SmVO3 (Pnma): theory against experiment

Density
- measured: 7.03 g/cm³ (perovskite, from unit-cell volume)
- calculated, r2SCAN+U+rVV10: 7.18 g/cm³
- calculated, GGA-PBE: 7.09 g/cm³
- calculated, GGA-PBEsol: 7.539 g/cm³
- calculated, r2SCAN+U: 7.12 g/cm³